Simulation summary

- cadmium titanium sulfide (CdTiS3) [I-42d, tetragonal]: DFT (r2SCAN) formation energy -1.07 eV/atom
- rubidium terbium chloride (Rb3TbCl6) [R3, rhombohedral]: DFT (r2SCAN) static dielectric constant 5.5
- cesium rubidium sodium hydride (CsRb3NaH5) [P4/nmm, tetragonal]: r2SCAN+rVV10 volume 24.9 Å³/atom
- LaLuO2Te [P4/nmm]: hybrid DFT (HSE06) calculated least direct gap 2.75 eV